Simulation summary

Formula  Case  Method  Total energy with respect to the R-3c structure [meV per atom]
trigonal LiNbO3  R3c starting geometry  MACE-MPA-0 (machine-learned potential)  -33.91